First-principles data

Within r2SCAN, the (100) face of hafnium iron nickel silicide HfFeNiSi2 (I-4m2) (5.5 Å film) is found to have a magnetic moment of 0.50 μB/atom.

Within v2-sregTM, the (001) face of CoSSe (P2_13) (5.6 Å film) is found to have a magnetic moment of 0.33 μB/atom.

Within LDA, the (11-20) face of UCuGa intermetallic (P6_3/mmc) (9.1 Å film) is found to have a magnetic moment of 0.80 μB/atom.

The (11-20) face of rubidium hexafluororuthenate(V) (RbRuF6) (R-3m) (11.7 Å film) was studied in HSE06, where its magnetic moment equals 0.38 μB/atom.

The (11-20) face of manganese monoselenide (MnSe) (P6_3/mmc) (3.8 Å film) was studied in r2SCAN (remark: not the ground state), where its magnetic moment equals 2.45 μB/atom.

The (10-10) face of vanadium iron antimonide VFeSb (P6_3/mmc) (11.3 Å film) was studied in PBEsol (remark: doubtful), where its magnetic moment equals 0.08 μB/atom.

Within r2SCAN+rVV10, the (110) face of Fe8Zn intermetallic (I4/mmm) (11.9 Å film) is found to have a magnetic moment of 2.43 μB/atom.

Within PBEsol, the (010) face of iron diantimonide (FeSb2) (Pnnm) (9.6 Å film) is found to have a magnetic moment of 0.44 μB/atom.

Ti5Mn4Cu intermetallic (P4/mmm) was studied in WC (remark: doubtful), where its magnetic moment equals 0.20 μB/atom.

The (100) surface of U2Ni2Sn (P4/mbm) (13.3 Å film) was studied in BEEF-vdW, where its magnetic moment equals 0.47 μB/atom.

Within HSE06, rhombohedral neodymium oxide fluoride is found to have a magnetic moment of 1.00 μB/atom.

KH2MnPO5 (Pmn21) was studied in rSCAN (remark: not the ground state), where its magnetic moment equals 0.50 μB/atom.